DFT results

formula, space group, functional, magnetization M [μ_B/atom]
trigonal AlGeO3, P-3, HSE06, 0.00
tetragonal AgZn2InS4, I-42m, r2SCAN, 0.00